Calculated properties

At the r2SCAN level, a (110)-oriented surface of platinum boride (Pt<sub>2</sub>B) (space group Pnnm, orthorhombic) shows a workfunction of 5.00 eV.
According to r2SCAN, a (130)-oriented surface of Y<sub>3</sub>CBi (space group Cmmm, orthorhombic) has a workfunction of 2.76 eV.
At the r2SCAN level, a (11-20)-oriented surface of Y<sub>3</sub>IrPd<sub>3</sub> intermetallic (space group R-3, rhombohedral) shows a workfunction of 3.83 eV.
At the r2SCAN+rVV10 level, a (0001)-oriented surface of silver bismuth disulfide (space group P-3m1, trigonal) shows a workfunction of 6.38 eV.
At the r2SCAN level, a (001)-oriented surface of SrHfPd<sub>2</sub> intermetallic (space group P4/mmm, tetragonal) shows a workfunction of 2.12 eV.
According to r2SCAN+rVV10, the (10-14) surface of SrSn2Bi (space group R-3m) has a workfunction of 3.93 eV.
According to r2SCAN, a (001)-oriented surface of NaHfTi<sub>2</sub>Ta<sub>4</sub>Bi<sub>2</sub> (space group P4/mmm, tetragonal) has a workfunction of 2.25 eV.
According to r2SCAN, a (103)-oriented surface of Hf<sub>3</sub>NiPt<sub>2</sub> intermetallic (space group Pnma, orthorhombic) (NM calculation) has a workfunction of 3.28 eV.
At the rev-vdW-DF2 level, a (100)-oriented surface of hafnium telluride (Hf<sub>2</sub>Te<sub>3</sub>) (space group P-4m2, tetragonal) shows a workfunction of 4.60 eV.
At the r2SCAN level, a (110)-oriented surface of Pd<sub>3</sub>Pb<sub>3</sub>Bi<sub>4</sub> intermetallic (space group Cmcm, orthorhombic) shows a workfunction of 4.10 eV.
According to r2SCAN, the (-121) surface of Co5Ni2Pt5 (space group P-1) has a workfunction of 5.02 eV.
According to r2SCAN, a (0001)-oriented surface of NaZr<sub>3</sub>O<sub>2</sub>N<sub>2</sub> (space group R-3m, rhombohedral) has a workfunction of 2.86 eV.
According to r2SCAN, the (210) surface of MnP-type PtGe (space group Pnma) has a workfunction of 5.01 eV.
According to r2SCAN+rVV10, a (111)-oriented surface of yttrium indium sulfide (Y<sub>3</sub>InS) (space group Pnma, orthorhombic) has a workfunction of 3.03 eV.
At the r2SCAN level, a (116)-oriented surface of MgAu<sub>3</sub> intermetallic (space group I4/mmm, tetragonal) shows a workfunction of 4.64 eV.
According to r2SCAN, a (10-11)-oriented surface of zirconium molybdenum nitride (ZrMoN<sub>2</sub>) (space group P6<sub>3</sub>/mmc, hexagonal) has a workfunction of 2.97 eV.
According to PBEsol, the (001) surface of RhPt2Hg2Ga2 (space group I4/mmm) has a workfunction of 4.62 eV.
At the r2SCAN level, a (107)-oriented surface of yttrium germanide (Y<sub>3</sub>Ge<sub>8</sub>) (space group Immm, orthorhombic) shows a workfunction of 3.99 eV.
At the r2SCAN level, the (201) surface of Ti4N3 (space group Cmmm) shows a workfunction of 3.00 eV.
According to r2SCAN, a (102)-oriented surface of manganese cobalt silicide (MnCoSi<sub>2</sub>) (space group P2<sub>1</sub>, monoclinic) has a workfunction of 4.42 eV.
According to r2SCAN+rVV10, a (310) slab of AuLa5Te4 (space group I4/m, tetragonal) has a workfunction of 2.95 eV.
According to RPBE, the (110) surface of Dy2Ir3Ga9 (space group Cmcm) has a workfunction of 4.30 eV.
According to r2SCAN, the (100) surface of Mg2Zr3N5 (space group Cmmm) has a workfunction of 2.38 eV.
At the r2SCAN level, a (10-11)-oriented surface of barium copper germanide (BaCuGe) (space group P6<sub>3</sub>/mmc, hexagonal) shows a workfunction of 2.89 eV.
At the r2SCAN level, a (10-1)-oriented surface of Y<sub>2</sub>ThNi<sub>2</sub> intermetallic (space group C2/m, monoclinic) shows a workfunction of 2.75 eV.
According to r2SCAN, the (10-13) surface of BaCuH (space group P63/mmc) has a workfunction of 2.30 eV.
According to r2SCAN, the (11-21) surface of beta-Nb2N (space group P-31m) has a workfunction of 4.08 eV.
According to r2SCAN, a (111)-oriented surface of HfIr intermetallic (space group Cmcm, orthorhombic) has a workfunction of 4.34 eV.
At the r2SCAN level, a (001)-oriented surface of TiPd<sub>3</sub>Zn<sub>2</sub> intermetallic (space group P2/m, monoclinic) shows a workfunction of 4.48 eV.
At the r2SCAN level, a (110)-oriented surface of CsCl-type CaPd shows a workfunction of 3.11 eV.
At the r2SCAN level, a (10-1)-oriented surface of terbium zirconium nitride (Tb<sub>4</sub>Zr<sub>2</sub>N<sub>5</sub>) (space group C2/m, monoclinic) shows a workfunction of 2.66 eV.
At the r2SCAN level, the (130) surface of MgMo5Zn4Ga10 (space group I4/m) shows a workfunction of 4.20 eV.